Calculations on C6H18SSi2 [C2/c] with r2SCAN+rVV10 yield an energy of formation of -0.3 eV per atom.
With DFT (r2SCAN), we obtain for Rb2Tl2CdF6 [C2/m] a field gradient Vzz (Cd) of 5.55 ×10²¹ V/m² and a field gradient's asymmetry (Cd) of 0.49.
Calculations on Cs4BiSbCl12 [I41/amd] with r2SCAN+rVV10 yield a band centre from the valence band top (filled shells, Sb 5s) of -9.70 eV, an electrons per atom (filled shells, Sb 5p) of 2.2, an electrons per atom (filled shells, Cl 3p) of 5.5 and a band centre from the valence band top (filled shells, Cl 3p) of -2.45 eV.
Calculations on YNi3Co4O12 [Im-3] with r2SCAN+U shifted to the HSE06 gap yield a direct absorption at 589 nm of 0.00 per μm and an efficiency of an ideal solar cell 0.5 μm thick by direct absorption of 12.4 %.
Calculations on PuOsB2 [Pnma] with DFT (r2SCAN) yield an elastic constant (C44) of 163 GPa, an elastic constant (C55) of 125 GPa and an elastic constant (C66) of 134 GPa.
With DFT (r2SCAN), we obtain for Ti2NiIr2AuAl2 [P-4m2] a reflectance (450 nm) of 50 %, a reflectance (550 nm) of 50 %, a reflectance (633 nm) of 55 % and a reflectance (650 nm) of 56 %.
With r2SCAN+U, we obtain for NaCrF4 [P21/c] a bulk over shear modulus of 2.64, a longitudinal sound speed of 4.74 km/s, a transverse sound speed of 2.38 km/s, a mean sound speed of 2.67 km/s, a Debye temperature of 343 K and a minimum lattice thermal conductivity of 0.99 W/(m K).
Calculations on CaAu6Sb2 [C2/m] with DFT (r2SCAN) yield a volume of 23 Å³ per atom.
Calculations on BaIrBi2 [Cmcm] with r2SCAN+rVV10 yield a unscreened plasma energy of free electrons of 3.12 eV, a least unscreened plasma energy over polarisations of 2.02 eV, a lowest plasmon of 11.61 eV, a sunlight absorbed by an opaque piece of 49 %, a daylight through a 10 nm film of 31 % and a width of hyperbolic range of 0.00 eV.
With DFT (r2SCAN), we obtain for TiW3 [P4/mmm] a states at Fermi level with spin-orbit coupling of 0.88 per eV per atom and a cohesive energy with spin-orbit coupling of 6.87 eV/atom.
With DFT (r2SCAN), we obtain for CaCu2Au4 [I4/mmm] a unscreened plasma energy of free electrons of 5.93 eV, a least unscreened plasma energy over polarisations of 5.53 eV, a plasmonic quality −ε1/ε2 at 633 nm of 0.82, a sunlight absorbed by an opaque piece of 32 %, a daylight through a 10 nm film of 32 % and a width of hyperbolic range of 0.00 eV.
With DFT (r2SCAN), we obtain for Hf2Ni6Pt [C2/m] a colour CIELAB (L*) of 80, a colour CIELAB (a*) of 2, a colour CIELAB (b*) of 0.00 and a colour CIELAB (C*) of 2.